GaAs (110) (clean surface, in-plane strain −3.0%), neutral Al atom on Ga's site, surface supercell of 1.27 nm²; r²SCAN+rVV10 (remark: this method missed its lab check); surface segregation energy from the 6th atomic layer, negative if favorable: 0.19 eV; E_seg(6→2), negative = favourable: -0.02 eV; segregation energy from the sixth atomic layer to the third atomic layer, negative if favourable: 0.01 eV; ΔE(6→4), negative when favorable: 0.00 eV